DFT results

monoclinic AuKCl2(100) surface in C2/m, 4.1 Å film / GAM / theoretical direct band gap: 3.929 eV
monoclinic Pt2ZrS2Se4 in Cm, atomically thin sheet, 1 layer / optB88-vdW / theoretical direct band gap: 1.155 eV